rhombohedral MgGeO₃ [R3̄, rhombohedral] (in the unit cell of MgSnO₃) was studied in rigid-ion Morse (force field), where its arithmetic mean of the Voigt and Reuss shear moduli equals 36.79 GPa, its VRH Young's modulus equals 95.28 GPa, its C11 equals 192.5 GPa, its C12 equals 89.26 GPa, its C13 equals 3.33 GPa and its C33 equals 149.7 GPa.